| Compound | Symmetry | lab value | Theory | Result |
|---|---|---|---|---|
| Ta2Se2S | P21/m | - | DFT (r2SCAN) | crystal density 9.38 g/cm3; energy relative to the most stable decomposition products 18 meV/atom; atomization energy per atom 5.75 eV per atom; density of states at the Fermi level 0.34 per eV per atom |
| Cu2GeTe2Se | Cc | - | DFT (r2SCAN) | crystal density 5.90 g/cm3; energy relative to the most stable decomposition products 38 meV/atom; atomization energy per atom 3.27 eV per atom |
| SiTe (silicon monotelluride) | R3m | - | DFT (r2SCAN) | crystal density 5.11 g/cm3; energy relative to the most stable decomposition products 366 meV/atom; atomization energy per atom 3.20 eV per atom |
| Se2Sn3Te | P-3m1 | - | rev-vdW-DF2 | crystal density 6.14 g/cm3; energy relative to the most stable decomposition products 8 meV/atom; density of states at the Fermi level 0.01 per eV per atom |
| Cd2P2O7 (cadmium pyrophosphate) | P-1 | density = 4.965 g/cm³ | r²SCAN+rVV10 | crystal density 5.05 g/cm3; energy relative to the most stable decomposition products -38 meV/atom; atomization energy per atom 4.85 eV per atom |
| RhScSi | Pnma | - | DFT (r2SCAN) | crystal density 6.12 g/cm3; energy relative to the most stable decomposition products -78 meV/atom; atomization energy per atom 5.89 eV per atom; density of states at the Fermi level 0.35 per eV per atom |
| Mg9Si5 | P63/m | - | DFT (r2SCAN) | crystal density 2.20 g/cm3; energy relative to the most stable decomposition products 70 meV/atom; atomization energy per atom 2.89 eV per atom |
| Cs4Te4Zr | C2/c | - | r²SCAN+rVV10 | crystal density 4.15 g/cm3; energy relative to the most stable decomposition products -25 meV/atom; atomization energy per atom 3.41 eV per atom |
| Ni6TiZn | Cmmm | - | DFT (r2SCAN) | crystal density 8.58 g/cm3; energy relative to the most stable decomposition products 85 meV/atom; atomization energy per atom 4.47 eV per atom; density of states at the Fermi level 0.98 per eV per atom |
| wurtzite-stannite CdCu2S4Si | - | density = 4.27 g/cm³ (orthorhombic, X-ray density) | DFT (r2SCAN) | crystal density 4.30 g/cm3; energy relative to the most stable decomposition products -17 meV/atom; atomization energy per atom 3.81 eV per atom |
| Ir5Sn7 | I4mm | - | DFT (r2SCAN) | crystal density 12.44 g/cm3; energy relative to the most stable decomposition products 3 meV/atom; atomization energy per atom 5.14 eV per atom; density of states at the Fermi level 0.35 per eV per atom |
| Cu2Pt3Ti | Cmmm | - | DFT (r2SCAN) | crystal density 15.06 g/cm3; energy relative to the most stable decomposition products 16 meV/atom; atomization energy per atom 5.54 eV per atom; density of states at the Fermi level 0.38 per eV per atom |